DFT results

Crystal & Space group & Case & Functional & Remark & A$_{iso}$(⁶⁹Ga) [MHz] & Anisotropic part (A∥ − a$_{iso}$)/2 of the ⁶⁹Ga hyperfine interaction [MHz] \\
\hline
monoclinic Ga$_2$O$_3$ & - & gallium-site calcium adjacent to gallium-site silicon, charge +1, spin 1/2, on the Ga site with 4 O at a mean 1.84 Å and the Ga site with 6 O at a mean 2.00 Å, about C1 symmetry, nucleus: Ga with 6 O at 1.93 to 2.06 Å, 2.06 Å from the atom with the most spin & r2SCAN on HSE06 geometries & the isotropic part lacks core polarization; in a test radical the isotropic part was over 25% off the all-electron value & -45.5 & -0.65 \\
wurtzite GaN & P63mc & Ca on Ga's site next to Sn on Ga's site, charge +1, spin 1/2, about C1 symmetry, nucleus: Ga with 4 N at 1.92 to 1.96 Å, 1.96 Å from the atom with the most spin & PBEsol on HSE06 geometries & the isotropic part lacks core polarization & -58.0 & 2.49 \\
cubic GaAs & - & gallium-site beryllium adjacent to an arsenic monovacancy, charge -1, spin 1/2, about Cs symmetry, nucleus: Ga with 3 As at 2.49 Å, with the most spin & DD-PBE0 on HSE06 geometries & this charge is never the stable one; the isotropic part lacks core polarization & 1993 & 62.5 \\